transition-state theory on r2SCAN+rVV10 gives MoO2Cl2 adsorbed on a full inhibitor layer of dichlorodimethylsilane (bound by SiMe2Cl2 → SiC2H6* + 2 Cl*; 2.0 per nm²), less one molecule per cell, on bare W(110) surface (1.48 nm² cell) (remark: not checked against measurements; with estimated vibrations) a Arrhenius activation energy of molecular desorption (400 °C) of 4.89 eV, a log10 of the prefactor of molecular desorption in s⁻¹ (400 °C) of 18.0, a log10 of the rate constant of molecular desorption in s⁻¹ (250 °C) of -29.2, a log10 of the rate constant of molecular desorption in s⁻¹ (400 °C) of -18.6 and a log10 of the rate constant of molecular desorption in s⁻¹ (550 °C) of -12.0. RPBE on rescaled r2SCAN geometries gives hexagonal Ru (P6_3/mmc, #194) (remark: not checked against measurements) a bulk ballistic conductance per area at 300 K (along [1-100]) of 1.38 ×10¹⁵ S/m². r2SCAN+rVV10 gives the ligand transfer F* + HCl → Cl* + HF, which hands Cl to a top Hf atom (originally bonded to 6 F) on HfF4 (100) surface (1.52 nm² cell) a Cl-Hf distance at the transition state (a bond that the reaction forms) of 2.61 Å, a H-F distance at the transition state (a bond that the reaction forms) of 1.28 Å, a H-Cl distance at the transition state (a bond that the reaction breaks) of 1.46 Å, a F-Hf distance at the transition state (a bond that the reaction breaks) of 2.06 Å and a lower bound on the transition state's imaginary frequency of 371 cm-1. DFT-r2SCAN gives the platinum–vacancy pair in body-centered cubic Mo (in the lowest form on its migration path) (remark: a rival form or path lies close; the same calculation in PBEsol missed its lab check) a relaxation volume of -6.7 Å³. DFT-HSE06 predicts that a ruthenium atom occupying a lanthanum lattice site in hexagonal La2O3 has a zero phonon line (hole capture at charge -1) of 3.07 eV, a relaxation energy (hole capture at charge -1) of 1.03 eV, a mean phonon energy (hole capture at charge -1) of 56 meV, a lower bound on the Huang Rhys factor (hole capture at charge -1) of 18.5, a classical barrier to nonradiative capture (hole capture at charge -1) of 1.01 eV and an emission peak if radiative (hole capture at charge -1) of 2.04 eV. DFT-r2SCAN predicts that a sulfur atom occupying an oxygen lattice site in trigonal FOY has a unpaired electrons (charge -3) of 1, a unpaired electrons (charge -4) of 0.0, a local moment on the S atom (charge -1, in its PAW sphere) of 0.00 μB and a local moment on the S atom (charge -3, in its PAW sphere) of 0.00 μB. ωB97M-V//ωB97X-D3(BJ) gives dissociative electron ionisation of an isolated CFBrI molecule giving neutral CBrI, F⁺ and 2 outgoing electrons (remark: not checked against measurements) a thermochemical threshold energy at 0 K of 21.76 eV. optB88-vdW//rev-vdW-DF2 predicts that SiH2Cl adsorbate on Mo3Si(110), Si-terminated (remark: the same calculation in rev-vdW-DF2 missed its lab check) has a formation energy (against SiH4(g), HCl(g) and H2(g)) of -1.93 eV.